DFT results

Ag1 Ba1 S2 Sc1 Se1 [Cmcm, No. 63] was studied in r2SCAN+D3(BJ)-ATM+SOC, where its average volume per atom equals 23.6 Å³ per atom.